Calculated properties

crystal, symmetry, system, theory, remark, result
rhombohedral Ta₂W₃Al₂, "R3̄m, No. 166", -, SCAN, -, density of states within about 0.2 eV of the Fermi energy 0.586 states/eV per atom
cubic TiAgNiGa, "F4̄3m, No. 216", -, hybrid DFT (HSE06), -, calculated bandgap energy 0.0 eV
orthorhombic GaAlPAs, "Pmm2, No. 25", "+2.25% biaxial strain in the (100) plane, other dimensions held", QSGW, -, calculated bandgap energy 2.1 eV
tetragonal SrPd₂SnP, "I4mm, No. 107", -, SevenNet-l3i5 (machine-learned potential), -, E_form -0.8 eV atom⁻¹
rhombohedral TaW₂N₃, "R32, No. 155", -, DFT (r2SCAN), -, E_form -0.6 eV atom⁻¹
orthorhombic Mg₂TiO₄, "Imma, No. 74", "-2.4% biaxial strain in the (010) plane, other dimensions held", DFT (r2SCAN), -, direction-averaged in-plane stress σ_ip (positive for tension) -9.550 GPa
orthorhombic Sc₂GeSe, "Fmmm, No. 69", -, DFT-PBEsol, -, density of states within about 0.4 eV of the Fermi energy 0.263 states/eV per atom; relative energy vs. Pmmn ordering -3.915 meV atom⁻¹
ScAuAg, I4mm, -, DFT (r2SCAN), -, lattice parameter along the a axis 3.538 Å; c 8.815 Å; mass per unit volume 10.53 g cm⁻³; ⟨d_NN⟩ 2.871 Å
tetragonal Pr₂Zr₂O₅S₂, "I4/mmm, No. 139", +3% biaxial strain in the (001) plane, DFT-PBEsol, -, atomic volume 18 Å³ per atom
rhombohedral Ga₇As₄Sb₃, "R3, No. 146", on the lattice of In7As4Sb3, DFT (r2SCAN), -, bulk modulus 18 GPa
Ga4NAs2Bi, R3m, -, DFT (r2SCAN), -, atomic volume 22 Å³ per atom
tetragonal MgRuCo₂C, "P4/mmm, No. 123", -3% biaxial strain in the (001) plane, SevenNet-0 (machine-learned potential), -, atomic volume 11 Å³ per atom
trigonal GaBN₂, "P3m1, No. 156", -, hybrid DFT (HSE06), -, calculated bandgap energy 4.7 eV
hexagonal CaIn₂As₂, "P6₃/mmc, No. 194", -, DFT (LDA), "doubtful: the k-points may have missed a band edge, or a crossing of bands", calculated minimum direct energy gap 0.354 eV
rhombohedral TiAg, "R3̄m, No. 166", -, hybrid DFT (HSE06), -, density of states within about 0.2 eV of the Fermi energy 1.099 states/eV per atom; average Fermi velocity 3.797 10⁵ m/s; energy per atom referenced to the P4/mmm structure 55.77 meV atom⁻¹
tetragonal V₄Mo₃Co, "P4/mmm, No. 123", -, DFT-PBEsol, -, net magnetization 0.1 μB per atom
tetragonal HgPbSe, "P4/nmm, No. 129", -, WC, -, E_form -0.3 eV atom⁻¹
orthorhombic MgSn₂As₂, "Cmc2₁, No. 36", "+2% uniaxial strain along [100], other dimensions held", DFT-PBEsol, -, ⟨d_NN⟩ 2.776 Å; smallest first-neighbour distance of arsenic 2.696 Å; longest As bond length in the first coordination shell 3.122 Å
tetragonal ScTiCu₂, "P4/mmm, No. 123", -, DFT (r2SCAN), -, E_form -0.2 eV atom⁻¹
tetragonal Ni₃Fe, "I4/mmm, No. 139", -, PBEsol+DMFT, -, max. long-lived d moment (PM state) 2.461 μB; maximum equal-time d-shell moment 2.708 μB
FeCl2F6, R-3, at 6 GPa, PBEsol+SOC, -, density of states within about 0.2 eV of the Fermi energy 0.506 states/eV per atom; largest on-site spin moment 2.162 μB; largest magnitude of the atomic orbital moment μ_L 0.089 μB
monoclinic LuTaSe₄, "P2/c, No. 13", +1.8% shear strain between [001] and [010], DFT-PBEsol, -, calculated minimum direct energy gap 0.548 eV
Sr2AuZn, P21/m, +0.75% biaxial strain in the (001) plane, DFT (r2SCAN), -, longest Zn bond length in the first coordination shell 2.693 Å; strain component in the direction normal to (001) -0.945 %
cubic MnAu₂Ga, "Fm3̄m, No. 225", on the lattice of MnRh2Ga, DFT (r2SCAN), -, largest on-site spin moment 3.800 μB; Poisson's ratio ν_H in the Hill approximation 0.438
NdNi4Si, Cmmm, -, PBEsol+DMFT, -, max. long-lived d moment (PM state) 0.066 μB; maximum equal-time d-shell moment 1.007 μB; quasiparticle mass enhancement 1.286
Ca2Al2O5, Ima2, at 2 GPa, hybrid DFT (HSE06), -, effective mass of electrons 0.47 mₑ
ZnGa2SnO6, R3, +1% uniaxial strain along [11-20], DFT (LDA), -, effective mass of electrons 0.20 mₑ
cubic Ba₂BiAsO₆, "Fm3̄m, No. 225", -, rMS-RPBEl, -, E_form -1.8 eV atom⁻¹
cubic Rb₂MnFeC₆N₆, "Fm3̄m, No. 225", "+1% uniaxial strain along [111], other dimensions held", DFT (r2SCAN), -, density of states within about 0.4 eV of the Fermi energy 0.258 states/eV per atom; spin polarization near the Fermi level -99.98 %; largest on-site spin moment 1.008 μB; energy difference ΔE with respect to the unstrained lattice 0.273 meV atom⁻¹; applied uniaxial stress (σ > 0 for tension) 0.836 GPa
orthorhombic Ca₃Zn₃Hg, "Imm2, No. 44", -, hybrid DFT (HSE06), -, calculated bandgap energy 0.0 eV
B6P3NSb2, P3m1, -, DFT (r2SCAN), -, E_form 0.2 eV atom⁻¹
tetragonal ScIr₂Co, "P4/mmm, No. 123", -, vdW-DF2, -, net magnetization 0.1 μB per atom